At the r2SCAN ΔSCF on r2SCAN+rVV10 geometries level, a surface Zn atom (bonded to 3 O, and to O of the adsorbate; 1.2 Å below the adsorbate-free surface's top heavy atom) beside the adsorbed product of the step O-H* + AlMe2(OiPr) → O-AlMe(OiPr)* + CH4 on hydroxylated wurtzite ZnO(0001), with 5.6 bridging OH per nm² (coverage 0.92 per nm²) (remark: its lab check passed, but had no case like this; the slab has an unscreened polarization field; the slab's own field lowers the top's lines by roughly 0.2 eV against the substrate's; its calibration, in a metal, may not carry over; the product may have lower forms) shows a core-level Zn 2p3/2 binding energy (from the vacuum level of the adsorbate-free surface, calibrated to one measured line) of 1024.52 eV.